compound	symmetry	method	average nearest-neighbor distance around Ru (CN = 6) [angstrom]	average nearest-neighbor distance around Ir (CN = 6) [angstrom]
WRuIr2O8	P2/m	DFT (PBE)	1.978	2.024